First-principles data

Crystal & Symmetry & System & Functional & Remark & Result \\
\hline
Ge3SnSi2N8 & Pm & - & MACE-MPA-0 (machine-learned potential) & - & G_VRH 63.98 GPa; polycrystalline Young's modulus (Hill) 170.4 GPa; highest phonon frequency at q = 0 for the cell used in the calculation 895.9 cm-1 \\
C2 Nb1 Si1 & #186 & - & PBEsol & - & unit-cell parameter a 3.195 Å; c lattice constant 22.02 Å \\
(110)-oriented rock-salt CdS surface & #225 & 5.7 Å thick film & PBE & doubtful: it includes the strain energy of another functional's geometry & surface energy per unit area 0.66 J/m² \\
Ir1 O3 Ti1 & #161 & - & PBE & - & theoretical density 8.733 g/cm³; mean NN distance 1.995 Å; unit-cell parameter a 5.003 Å; c lattice constant 15.16 Å; mean Ir–neighbor distance (6 nearest neighbors) 2.113 Å \\
Bi1 S3 Sb3 Te3 & #8 & - & LDA & - & conduction-band effective mass 0.20 m0 \\
ZnTe & F-43m & - & PBE & - & highest phonon frequency at q = 0 for the cell used in the calculation 167.9 cm-1 \\
Si1 V1 W1 & #189 & - & PBE & - & D(E) averaged from about 0.4 eV below to about 0.4 eV above EF 0.597 states/eV per atom \\
MnFeNi2 & P4/mmm & - & PBEsol & doubtful: it includes the strain energy of another functional's geometry & formation energy 0.04 eV per atom \\
Nb1 S4 W1 & #8 & sheet, number of layers: 1 & PBE+D3(BJ) & - & cleaving energy 0.61 J/m² \\
ordered Ga₀.₅Al₀.₅Sb & #6 & neutral missing Al atom (site 1 of 3), 24-atom supercell & WC & - & computed widest band gap in the vicinity of the Fermi level 0.320 eV; computed HOMO-LUMO gap 0.000 eV \\
(10-11)-oriented Sb2 Sr1 Zn2 surface & #164 & 6.9 Å thick film & PBEsol & - & E_vac − E_CBM 3.79 eV \\
SnGe & R-3m & neutral Sn-on-Ge antisite, 28-atom cell & revPBE & - & D(E) averaged from about 0.4 eV below to about 0.4 eV above EF 0.060 states/eV per atom \\
Al4HfZrC5 & Cm & - & PBE & - & D(E) averaged from about 0.4 eV below to about 0.4 eV above EF 0.157 states/eV per atom \\
(001)-oriented Co1 Ni4 surface & #12 & 15.7 Å thick film & EAM (force field) & - & surface energy per unit area 2.07 J/m² \\
ordered Na₀.₅Li₀.₅Ta₀.₅Nb₀.₅O₃ & #146 & - & SCAN & doubtful: it includes the strain energy of another functional's geometry & E_mix (ref. Li₂TaNbO₆ and Na₂TaNbO₆, both R3) 16.60 meV per atom \\
GaP & I-4m2 & Sn substituting for Ga, under +2.4% of biaxial strain in the (001) plane, 25% Sn & PBEsol & - & unit-cell parameter a 3.936 Å; c lattice constant 5.590 Å; mean dopant–neighbour distance over the 4 closest atoms 2.587 Å; relative variation of the volume per atom 5.122 % \\
GeSiN2O & Cc & neutral Si-on-Ge antisite, 30-atom cell & LDA & - & average nearest-neighbor outward relaxation at the defect site -0.095 Å; displacement d_max of the most displaced host atom 0.178 Å \\
Pt1 Se1 Te1 & #156 & - & PET-MAD-S 1.6 (machine-learned potential) & doubtful: it relaxed to a cell whose proportions differ from the given one's by over 8% & mean atomic volume 24.2 Å3/atom \\
Hf1 O14 Sn1 Ti2 Y4 & #12 & - & MACE-MPA-0 (machine-learned potential) & - & transverse sound velocity vt of the polycrystalline aggregate 4.115 km/s; Debye temperature (elastic) 586.5 K \\
PtCdPb & P4/nmm & - & PBE & - & formation energy -0.19 eV per atom \\
ordered Si₀.₅Ge₀.₅ & #156 & B atom occupying a Si lattice site (site 2 of 6), sublattice concentration 1/18 & PBEsol & doubtful & computed HOMO-LUMO gap 0.000 eV \\
C1 N1 Ti2 & #166 & O atom occupying a C lattice site, sublattice concentration 1/7 & AM05 & - & D(E) averaged from about 0.4 eV below to about 0.4 eV above EF 0.320 states/eV per atom \\
TaNbAl6 & C2/m & - & PBE & - & D(E) averaged from about 0.2 eV below to about 0.2 eV above EF 0.139 states/eV per atom \\
(110)-oriented B1 Fe1 Ni1 surface & #69 & 5.3 Å thick film & r²SCAN & - & vacuum work function 4.42 eV \\